Simulation summary

1. reaction of the OH⁻ anion with Si(GeH3)2F–GeH3 (model compound for SiGe) that cleaves the Si–Ge linkage in water, 1 M etchant, 3 more waters treated explicitly, associative channel: LC-ωPBE-D3(BJ)/SMD//B3LYP-D4 (remark: this method missed its lab check) ΔGRC relative to isolated reactants (T = 25 °C) 31.7 kJ mol⁻¹, ΔG_TS1 vs. isolated reactants (Si–O bond making plus 2 H transfers, T = 25 °C) 37.3 kJ mol⁻¹, G(first intermediate, adduct) − G(separated reactants) at 25 °C -11.2 kJ mol⁻¹, ΔG of the second intermediate vs. separated reactants (bond broken, new group bound to the center, 25 °C) 2.4 kJ mol⁻¹, ΔG(separated reactants → H-transfer TS3) at 25 °C 5.8 kJ mol⁻¹, Gibbs free energy of the product complex relative to the separated reactants at 25 °C -84.6 kJ mol⁻¹
2. neutral Si–Ge bond hydrolysis in SiH(GeH3)(OH)–GeH3 (SiGe cluster model) in water, direct pathway with no adduct intermediate, in pure water, 3 extra water molecules treated explicitly: DLPNO-CCSD(T)/CBS//B3LYP-D4 plus ωB97M-V/SMD solvation (remark: this method missed its lab check) ΔGRC relative to isolated reactants (T = 25 °C) 15.7 kJ mol⁻¹, Gibbs free energy ΔG of transition state 1 (where Si–O forms, Si–Ge breaks and H is transferred) relative to the reactants at infinite separation at 25 °C 94.6 kJ mol⁻¹, ΔG(INT) relative to isolated reactants (bond cleaved, new group on central atom, T = 25 °C) 75.7 kJ mol⁻¹, Gibbs free energy of the product complex relative to the separated reactants at 25 °C -64.2 kJ mol⁻¹
3. cleavage of the Si–H bond in the SiGe cluster model Si(GeH3)F2–H by HF in aqueous solution, 1 M etchant, 3 more waters treated explicitly, associative channel: PBE0-D3(BJ)/SMD//B3LYP-D4 (remark: this method missed its lab check) ΔGRC relative to isolated reactants (T = 25 °C) 29.8 kJ mol⁻¹, Gibbs free energy of the intermediate (adduct) relative to the separated reactants at 25 °C 16.7 kJ mol⁻¹, G_rel of the second TS (Si–H bond rupture with H transfer, 25 °C, zero at the isolated reactants) 50.3 kJ mol⁻¹, Gibbs free energy of the product complex relative to the separated reactants at 25 °C -61.5 kJ mol⁻¹
4. aqueous cleavage of the Si-O bond of Si(CH2SiH3)(OH)2-OSiH3 (a cluster model of a low-k film or a silane's monolayer) by acid hydrolysis with H3O⁺, 1 M etchant, 3 more waters treated explicitly, associative channel: r²SCAN-D4/SMD//B3LYP-D4 (remark: this method missed its lab check; probably too high, as the hydronium must stay beside the bond) ΔGRC relative to isolated reactants (T = 25 °C) 26.8 kJ mol⁻¹, relative Gibbs energy of TS1 (Si-O bond forming and H transfer, 25 °C, separated reactants taken as zero) 96.4 kJ mol⁻¹, Gibbs free energy of the intermediate (adduct) relative to the separated reactants at 25 °C 82.8 kJ mol⁻¹, relative Gibbs energy of TS2 (Si-O cleavage and H transfer, 25 °C, separated reactants = 0) 86.0 kJ mol⁻¹, Gibbs free energy of the product complex relative to the separated reactants at 25 °C 44.8 kJ mol⁻¹
5. aqueous cleavage of the Si-Si bond of SiH3-SiH3 (a cluster model of silicon) by water (helped by ethylenediamine), 1 M etchant, 3 more waters treated explicitly, associative channel: LC-ωPBE-D3(BJ)/SMD//B3LYP-D4 (remark: this method missed its lab check) ΔGRC relative to isolated reactants (T = 25 °C) 31.8 kJ mol⁻¹, relative Gibbs energy of TS1 (Si-O bond forming and H transfer, 25 °C, separated reactants taken as zero) 68.9 kJ mol⁻¹, G(first intermediate, adduct) − G(separated reactants) at 25 °C 67.5 kJ mol⁻¹, G_rel of the second TS (Si–Si bond rupture, 25 °C, zero at the isolated reactants) 76.4 kJ mol⁻¹, ΔG of the second intermediate vs. separated reactants (bond broken, new group bound to the center, 25 °C) 64.8 kJ mol⁻¹, Gibbs free energy change ΔG from the free reactants to the 3rd intermediate (bond broken, central atom bearing a new group) at 25 °C 66.0 kJ mol⁻¹
6. aqueous Ga–P hydrolysis (cluster: Ga(OH)2(H2O)-PH2, model for: GaP, reagent: H2O, assisting species: NH3), hydrolysis in 1 M etchant with 3 extra explicit solvent waters: ωB97M-V/C-PCM//B3LYP-D4 (remark: this method missed its lab check; includes the metal's uptake of water; the metal may hold too few waters) ΔGRC relative to isolated reactants (T = 25 °C) -36.1 kJ mol⁻¹, Gibbs free energy change from the isolated reactants to the first transition state, which involves hydrogen transfer, at 25 °C 54.1 kJ mol⁻¹, free energy ΔG of the uncleaved intermediate (no group other than water added to the metal) measured from the separate reactants at 25 °C -1.1 kJ mol⁻¹, Gibbs free energy of the product complex relative to the separated reactants at 25 °C -33.3 kJ mol⁻¹
7. aqueous oxidation of the Ge-Si bond of GeH-Si at a corner of a ten-atom cage cut from silicon and capped with H, as on a (111) face, with Si elsewhere (a cluster model of SiGe) by peracetic acid, extra explicit H2O: 3, etchant: 1 mol/L, reaction type: multistep oxidation: LC-ωPBE-D3(BJ)/SMD//B3LYP-D4 (remark: this method missed its lab check) ΔGRC relative to isolated reactants (T = 25 °C) 21.4 kJ mol⁻¹, ΔG_TS1 vs. isolated reactants (Si–O bond making plus 2 H transfers, T = 25 °C) 98.9 kJ mol⁻¹, free energy ΔG_int at 25 °C of the reaction intermediate prior to bond scission relative to the free reactants 97.5 kJ mol⁻¹, Gibbs energy of the second transition state relative to the separated reactants (Ge-O forms, Ge-Si breaks, O-O breaks and 2 H transfers, 25 °C) 137.4 kJ/mol, Gibbs free energy of the product complex relative to the separated reactants at 25 °C -376.5 kJ mol⁻¹
8. Si-Si bond cleavage in SiH2(OH)-SiH(SiH3)2 (a cluster model of silicon) by HF in aqueous solution, 1 M etchant, 3 more waters treated explicitly, associative channel: ωB97M-V/SMD//B3LYP-D4 (remark: this method missed its lab check) ΔGRC relative to isolated reactants (T = 25 °C) 21.4 kJ mol⁻¹, relative Gibbs energy of TS1 (Si-F bond forming and H transfer, 25 °C, separated reactants taken as zero) 55.3 kJ mol⁻¹, G(first intermediate, adduct) − G(separated reactants) at 25 °C 48.3 kJ mol⁻¹, G_rel of the second TS (Si–Si bond rupture, 25 °C, zero at the isolated reactants) 64.8 kJ mol⁻¹, ΔG of the second intermediate vs. separated reactants (bond broken, new group bound to the center, 25 °C) 52.6 kJ mol⁻¹, ΔG(TS3, 3 H transfers) vs. separated reactants at 25 °C 60.4 kJ mol⁻¹
9. the aqueous oxidation of the Ge-H bond of GeH(GeH3)2-H (a cluster model of germanium) by H2O2, 4 further explicit waters, etchant at 1 mol/L, one-step oxidation: ωB97M-V/C-PCM//B3LYP-D4 (remark: this method missed its lab check) ΔGRC relative to isolated reactants (T = 25 °C) 44.2 kJ mol⁻¹, Gibbs free energy of the product complex relative to the separated reactants at 25 °C -320.4 kJ mol⁻¹
10. aqueous cleavage of the Sn-O bond of Sn(CH3)(OH)2-OSn(OH)2CH3 (a cluster model of a tin-oxo resist) by H2O2 (keeping its O-O bond), with 3 extra explicit water molecules and 1 M etchant, route where the new group first attaches to the metal: ωB97M-V/C-PCM//B3LYP-D4 (remark: this method missed its lab check; includes the metal's uptake of water; the metal may hold too few waters; forms with a further bridge, which can be much lower, were left out) ΔGRC relative to isolated reactants (T = 25 °C) -18.8 kJ mol⁻¹, ΔG_TS1 vs. isolated reactants (Sn–O bond making plus 2 H transfers, T = 25 °C) -3.4 kJ mol⁻¹, relative free energy ΔG of IM1 at 25 °C (bond still intact, new ligand other than water at the metal centre, separated reactants taken as zero) -22.7 kJ mol⁻¹, free energy of the second transition state (2 hydrogen transfers) with respect to the isolated reactants at 25 °C 13.0 kJ mol⁻¹, ΔG of the second intermediate vs. separated reactants (bond intact, new ligand other than H2O on the metal, 25 °C) -4.2 kJ mol⁻¹, TS3 free energy vs. free reactants (Sn-O bond rupture, 25 °C) 14.3 kJ mol⁻¹
11. neutral Zr–O bond hydrolysis in Zr(OH)2F–OZr(OH)3 (ZrO2 cluster model) in water, +3 explicit H2O, pure H2O, hydrolysis: PBE0-D3(BJ)/SMD//B3LYP-D4 (remark: this method missed its lab check; includes the metal's uptake of water; the metal may hold too few waters; forms with a further bridge, which can be much lower, were left out) ΔGRC relative to isolated reactants (T = 25 °C) -62.4 kJ mol⁻¹, ΔGTS relative to the free reactants for Zr–O bond scission at 25 °C -16.5 kJ mol⁻¹, Gibbs free energy of the product complex relative to the separated reactants at 25 °C -38.5 kJ mol⁻¹
12. neutral Si–O bond hydrolysis in Si(OSiH3)3–OH (SiO2 cluster model) in water, 3 additional explicit water molecules, pure water, associative mechanism: PBE0-D3(BJ)/SMD//B3LYP-D4 (remark: this method missed its lab check) ΔGRC relative to isolated reactants (T = 25 °C) 11.7 kJ mol⁻¹, G(first intermediate, adduct) − G(separated reactants) at 25 °C 58.8 kJ mol⁻¹, ΔG(IM2) relative to isolated reactants (adduct, T = 25 °C) 77.0 kJ mol⁻¹, ΔG(separated reactants → adduct IM3) at 25 °C 59.9 kJ mol⁻¹, Gibbs free energy of the product complex relative to the separated reactants at 25 °C 13.3 kJ mol⁻¹
13. aqueous cleavage of the Si-O bond of Si(CH3)3-OSi(OH)3 (a cluster model of a silylated oxide or low-k film) by HCl, adduct-free direct pathway, 1 M etchant as a preformed complex, 3 added explicit waters: ωB97M-V/SMD//B3LYP-D4 (remark: this method missed its lab check) ΔGRC relative to isolated reactants (T = 25 °C) 13.2 kJ mol⁻¹, Gibbs free energy of the transition state (Si–Cl formation, Si–O cleavage and H transfer) relative to the separated reactants at 25 °C 95.7 kJ mol⁻¹, Gibbs free energy of the product complex relative to the separated reactants at 25 °C 44.5 kJ mol⁻¹
14. aqueous cleavage of the Si-O bond of Si(CH2SiH3)(OH)2-OSiH3 (a cluster model of a low-k film or a silane's monolayer) by H3PO4, 1 M etchant, 3 more waters treated explicitly, associative channel: r²SCAN-D4/SMD//B3LYP-D4 (remark: this method missed its lab check) ΔGRC relative to isolated reactants (T = 25 °C) 8.0 kJ mol⁻¹, ΔG‡(TS1) vs. separated reactants (Si–O formation, 25 °C) 57.5 kJ mol⁻¹, G(first intermediate, adduct) − G(separated reactants) at 25 °C 52.6 kJ mol⁻¹, G(TS2) − G(separated reactants) for H transfer at 25 °C 58.2 kJ mol⁻¹, ΔG(IM2) relative to isolated reactants (adduct, T = 25 °C) 61.0 kJ mol⁻¹, Gibbs energy ΔG at 25 °C of the third TS referenced to the separated reactants (Si–O bond rupture accompanied by 2 hydrogen transfers) 73.7 kJ mol⁻¹
15. the aqueous cleavage of the Si-O bond of SiF3-OSi(OH)3 (a cluster model of SiO2) by water (helped by NH4⁺), 3 further explicit waters, etchant at 1 mol/L, associative path: LC-ωPBE-D3(BJ)/SMD//B3LYP-D4 (remark: this method missed its lab check) ΔGRC relative to isolated reactants (T = 25 °C) 23.9 kJ mol⁻¹, ΔG‡(TS1) vs. separated reactants (Si–O formation, 25 °C) 28.2 kJ mol⁻¹, G(first intermediate, adduct) − G(separated reactants) at 25 °C 14.6 kJ mol⁻¹, G(TS2) − G(separated reactants) for H transfer at 25 °C 17.9 kJ mol⁻¹, ΔG(IM2) relative to isolated reactants (adduct, T = 25 °C) 9.4 kJ mol⁻¹, ΔG(separated reactants → H-transfer TS3) at 25 °C 29.7 kJ mol⁻¹
16. NH3 attack on cluster-modeled low-k organosilicate (Si(CH3)(OH)2-OSiH3) in water with Si-O bond rupture, 1 M etchant, 3 more waters treated explicitly, associative channel: PBE0-D3(BJ)/SMD//B3LYP-D4 (remark: this method missed its lab check) ΔGRC relative to isolated reactants (T = 25 °C) 20.0 kJ mol⁻¹, ΔG‡(TS1) vs. separated reactants (Si–N formation, 25 °C) 61.6 kJ mol⁻¹, Gibbs free energy of the intermediate (adduct) relative to the separated reactants at 25 °C 57.0 kJ mol⁻¹, relative free energy of TS2 at 25 °C (Si-O cleavage, separated reactants taken as zero) 106.2 kJ mol⁻¹, Gibbs free energy of the product complex relative to the separated reactants at 25 °C 69.9 kJ mol⁻¹